Calculated properties

formula, space group, system, theory, remark, result
titanium disilicide, No. 63, "freestanding NW (wire axis ∥ [100], D = 1.04 nm), longitudinal transport at 300 K, one 21-atom Ti7Si14 unit per period", PBEsol on rescaled r2SCAN geometries, not checked against measurements, G_ball (ΔE_F = -0.2 eV) 6.64 G₀; G_ball (ΔE_F = -0.1 eV) 7.44 G₀; G_ball (ΔE_F = +0.1 eV) 4.35 G₀; G_ball (ΔE_F = +0.2 eV) 1.46 G₀
wurtzite aluminum nitride, -, "O_N-Li_Al complex, charge 0, spin 1/2, about Cs symmetry, nucleus: Al with 4 N at 1.87 to 1.89 Å, 1.89 Å from the atom with the most spin", DFT-HSE06, the isotropic part lacks core polarization, principal ²⁷Al hyperfine coupling of smallest magnitude -24.1 MHz; intermediate-magnitude principal component of A(²⁷Al) -27.5 MHz; ²⁷Al principal hyperfine constant A_ii (largest in magnitude) -28.4 MHz
amorphous In-Ga-Zn oxide (In:Ga:Zn = 2:1:2), -, "Zn atom (bonded to 4 O; 3.15 Å from the defect) at an O vacancy (charge +2; the missing O was bonded to 1 In and 3 Zn; nearest metals Zn at 1.9 Å, Zn at 2.4 Å, Zn at 2.4 Å, In at 2.6 Å and Zn at 3.1 Å)", LAK on r2SCAN geometries, "such values missed their lab check; a learned potential made the glass; the sign means little, as η is near 1", ⁶⁷Zn NQCC (C_Q) -14.3 MHz
ceria (CeO2), -, Ru replacing Ce, DFT-HSE06, -, "nearest-neighbour Ru–O distance, charge state +4 1.69 Å; Ru dopant offset from the lattice site at q = +4 0.03 Å; nearest-neighbour Ru–O distance, charge state +3 1.74 Å; Ru dopant offset from the lattice site at q = +3 0.23 Å; nearest-neighbour Ru–O distance, charge state +2 1.79 Å; Ru dopant offset from the lattice site at q = +2 0.25 Å"